Computed values

LAK on r2SCAN geometries predicts that a Ga atom (bonded to 5 O; to 4 O without the defect; 2.53 Å from the defect) (the lower in coupling of 2 such) at interstitial H (charge -1; as a hydroxyl; nearest metals Ga at 2.5 Å, Ga at 2.5 Å, Ga at 2.8 Å, Ga at 2.9 Å and In at 3.0 Å) in amorphous InGaZnO4 (remark: such values missed their lab check; a learned potential made the glass; metals trap two of the electrons, and in HSE06 such forms are almost never as stable as charge +1; includes a lasting rearrangement of the glass) has a ⁷¹Ga quadrupolar coupling constant C_Q of 11.5 MHz.